Simulation summary

amorphous InGaZnO4, Zn atom (bonded to 4 O; 3.01 Å from the defect) at an O vacancy (charge +2; the missing O was bonded to 3 In; nearest metals In at 2.1 Å, In at 2.2 Å, In at 2.2 Å, Zn at 3.0 Å and In at 3.2 Å)
functional: r2SCAN
remark: such values missed their lab check; a learned potential made the glass
nuclear quadrupole coupling constant C_Q of ⁶⁷Zn: 24.9 MHz
asymmetry parameter of the nuclear quadrupole interaction: 0.46

non-crystalline In–Ga–Zn oxide with [In]:[Ga]:[Zn] = 1:3:6, Zn atom (bonded to 4 O; 2.58 Å from the defect) at interstitial H (charge +1; as a hydroxyl; nearest metals Ga at 2.4 Å, Zn at 2.6 Å, Zn at 2.7 Å, Zn at 2.8 Å and Ga at 3.2 Å)
functional: LAK on r²SCAN geometries
remark: such values missed their lab check; a learned potential made the glass
nuclear quadrupole coupling constant C_Q of ⁶⁷Zn: 19.3 MHz